DFT results

Formula  Space group  Functional  ΔEf [eV atom⁻¹]
TlScS2  P63/mmc  r2SCAN+rVV10  -1.61
Hf2TcOs  Fm-3m  r2SCAN  -0.67
MgCdGe2P4  I-4  r2SCAN  -0.29
GdKSiS4  P2_1/m  r2SCAN  -1.63